At the scalar-relativistic LDA level, a pair of neutral Zn and Ge atoms in vacuum (lowest electronic state found, relative to the separate atoms) (remark: not checked against measurements) shows an interaction potential at an internuclear distance of 1.2 Å of 37.74 eV, an interaction potential at an internuclear distance of 1.3 Å of 23.53 eV, an interaction potential at an internuclear distance of 1.4 Å of 14.56 eV, an interaction potential at an internuclear distance of 1.5 Å of 8.775 eV, an interaction potential at an internuclear distance of 1.6 Å of 5.005 eV and an interaction potential at an internuclear distance of 1.8 Å of 0.947 eV. According to DFT-HSE06, Cl on As's site in zinc-blende GaAs [F-43m] (charge +2) has a Cl–Ga distance to the 4 nearest Ga neighbors of 2.73 Å. At the a collision-limit estimate on r2SCAN-D4//PBE0-D3(BJ) level, the gas-phase reaction Ta(NMe2)2 → Ta(NMe2) + NMe2 (remark: not checked against measurements) shows a log10 k_∞ (s⁻¹), upper bound, 200 °C of -22.4, a log10 k_∞ (s⁻¹), upper bound, 300 °C of -15.1 and a log10 k_∞ (s⁻¹), upper bound, 400 °C of -9.9. According to r2SCAN+rVV10, a C atom (in C6H18N3Sn; bonded to 3 H and N; C-N 1.48 Å; one of 5 alike) of the adsorbed product of the step O-H* + Sn(NMe2)4 → O-Sn(NMe2)3* + HNMe2 on OH-terminated m-HfO2(001) (7.6 bridging OH nm⁻²) (coverage 0.95 per nm²) (remark: the product may have lower forms) has a shortest C-H bond distance of 1.08 Å, a d_max(C–H) of 1.10 Å and a height relative to the topmost heavy atom of the surface before adsorption of 2.3 Å. At the HISS level, interstitial H near the pseudomorphic Al0.25Ga0.75N/GaN(0001) interface (0.1 Å into the Al0.25Ga0.75N from interface 2, the N face, (000-1), of GaN against Al0.25Ga0.75N, bonded to 1 Ga + 1 N at charge +1, bonded to 1 Al + 2 Ga at charge -1) (remark: one site in one model; its depth differs with its charge; the same calculation in HSE06 missed its lab check) shows a (+1/-1) charge transition level above the VBM of GaN of 3.22 eV. According to PBE0-D3(BJ) on r2SCAN+rVV10 geometries, the reaction Al-O + HF → Al-F + H-O of one molecule with one Al-O bond in amorphous HfAl2O5 (at one 1.88 Å bond picked for a low product, with the attacked Al bonded to 6 O, and the leaving O to 3 Al at angles of 89° and 120° to the bond) (remark: a learned potential made the glass) has a calculated E_g (Γ point, unreacted cell without the molecule) of 6.58 eV. According to transition-state theory on r2SCAN-D4//PBE0-D3(BJ), the gas-phase reaction Ga(acac)3 + H2O → Ga(OH)(acac)2 + Hacac (acac: acetylacetonato) (remark: not checked against measurements; a lower saddle may have been missed; the barrier from the reactants' complex may be much higher) has a log10 of the rate per molecule in s⁻¹ at a co-reactant partial pressure of 100 Pa and 200 °C of -6.0, a log10 of the rate per molecule in s⁻¹ at a co-reactant partial pressure of 100 Pa and 300 °C of -4.5 and a log10 of the rate per molecule in s⁻¹ at a co-reactant partial pressure of 100 Pa and 400 °C of -3.5. At the DFT-r2SCAN level, the GSF configuration at 50% of the 1/6[11-2] slip vector on (111) in a chemically disordered fcc Cu0.917Ag0.083 alloy (without segregation) (remark: rough) shows a fault-normal expansion of 0.06 Å.